LiNa2PO4 (Pc) was studied in r2SCAN, where its mass per unit volume equals 2.58 g/cm³, its signed distance to the hull of all other phases (positive above) equals 10 meV atom⁻¹ and its crystal binding energy relative to isolated atoms equals 4.75 eV per atom.
Rb2PdI3Br (Amm2) was studied in r²SCAN+rVV10, where its ΔH_f equals -1.14 eV per atom.
Hg5Sm3 (Cmcm) was studied in r2SCAN, where its mass per unit volume equals 11.82 g/cm³, its signed distance to the hull of all other phases (positive above) equals -23 meV atom⁻¹ and its DOS at E_F equals 0.56 per eV per atom.
Within r2SCAN, CoP3 (Im-3) is found to have a mass per unit volume of 4.44 g/cm³, a signed distance to the hull of all other phases (positive above) of -122 meV atom⁻¹, a crystal binding energy relative to isolated atoms of 4.23 eV per atom and a DOS at E_F of 0.01 per eV per atom. When CoP3 (Im-3) is measured, the density is 4.407 g/cm³ (x-ray).